{"compound": "RhOF", "space_group": "#31", "method": "r2SCAN meta-GGA", "enthalpy of formation [eV/atom]": -1.29}
{"compound": "LiCeRu", "space_group": "Pnma", "method": "r2SCAN meta-GGA", "enthalpy of formation [eV/atom]": -0.24}
{"compound": "Mn4Ni2RhPd", "space_group": "#139", "method": "r2SCAN meta-GGA", "enthalpy of formation [eV/atom]": -0.37}
{"compound": "CeNiSn", "space_group": "#62", "method": "GGA-PBE", "enthalpy of formation [eV/atom]": -0.59}
{"compound": "PdPtBr4", "space_group": "#2", "method": "HSE06+D3", "enthalpy of formation [eV/atom]": -0.34}
{"compound": "Cs3Na2Au3S4", "space_group": "P2/m", "method": "r2SCAN+rVV10", "enthalpy of formation [eV/atom]": -0.93}
{"compound": "KBaCoF6", "space_group": "#166", "method": "r2SCAN+U", "enthalpy of formation [eV/atom]": -3.10}
{"compound": "CuAl2AsSe2", "space_group": "#119", "method": "r2SCAN meta-GGA", "enthalpy of formation [eV/atom]": -0.70}
{"compound": "Sr2PtBi", "space_group": "#63", "method": "GGA-PBE", "enthalpy of formation [eV/atom]": -0.72}
{"compound": "BaZrN2", "space_group": "#129", "method": "r2SCAN meta-GGA", "enthalpy of formation [eV/atom]": -1.54}
{"compound": "RbVI3", "space_group": "#194", "method": "r2SCAN+U", "enthalpy of formation [eV/atom]": -1.15}
{"compound": "BiSc2Se3I3", "space_group": "Pmmn", "method": "r2SCAN+D4", "enthalpy of formation [eV/atom]": -1.30}
{"compound": "GdZnAl", "space_group": "P63mc", "method": "r2SCAN meta-GGA", "enthalpy of formation [eV/atom]": -0.48}
{"compound": "SD-Li2PO2N", "method": "r2SCAN meta-GGA", "enthalpy of formation [eV/atom]": -2.05}
{"compound": "BiCuF6", "space_group": "#163", "method": "r2SCAN meta-GGA", "enthalpy of formation [eV/atom]": -2.10}
{"compound": "Rb2Fe3O2(BO3)2", "space_group": "C2", "method": "r2SCAN meta-GGA", "enthalpy of formation [eV/atom]": -1.97}